Simulation summary

Calculations on SF6/(2×1)-O/W(110) with half a monolayer of threefold-site O (molecular adsorption, coverage 0.88 nm⁻²) with r2SCAN+rVV10 (remark: at best metastable, as a reacted form is lower in r2SCAN+rVV10) yield a shortest nonbonded distance from adsorbate F to surface W of 3.29 Å and a largest change in S-F bond length on adsorption of 0.010 Å.